A surface Si atom (bonded to 3 N, and to I of the adsorbate; 0.4 Å below the adsorbate-free surface's top heavy atom; one of 2 alike) beside intact adsorbed SiH2I2 on bare β-Si3N4(0001) (coverage 0.67 per nm²) was studied in r2SCAN+rVV10 (remark: the surface is metastable, as it has a lower form; at best metastable, as a reacted form is lower), where its shortest Si–N bond length equals 1.61 Å, its largest bond length d(Si–N) equals 1.76 Å and its Si–I(ads) bond length equals 2.74 Å.

Within r2SCAN+rVV10, a Si atom (in C4H12N2Si; bonded to 2 N, and to O and Ir of the surface) of reacted SiH2(NMe2)2 (split into C4H12N2Si (on Ir and O), H (on O) and H (on Ir)) on Ir(111) slab with a p(2×2) array of O adatoms in threefold fcc positions (¼ monolayer) (0.98 nm⁻² coverage) (remark: other products may be lower) is found to have a shortest Si–N bond length of 1.71 Å, a largest bond length d(Si–N) of 1.83 Å, a bond length between adsorbate Si and surface O of 1.70 Å, a bond length between adsorbate Si and surface Ir of 2.30 Å and a height above the topmost non-hydrogen atom of the adsorbate-free surface of 1.0 Å.